DFT results

crystal & system & theory & remark & silver-107 anisotropic hyperfine interaction parameter b (with A∥ = a + 2b) [MHz] \\
\hline
α-quartz silica & Ag interstitial (Ag$_\text{i}$), charge 0, spin 1/2, about C2 symmetry, nucleus: Ag with 4 O at 2.36 to 2.58 Å and 1 Si at 2.46 Å, part of the defect and with the most spin & DD-PBE0 on HSE06 geometries & transition-metal guests' couplings missed their lab check; this charge is never the stable one; the orbital term is left out, and may be large & -8.99 \\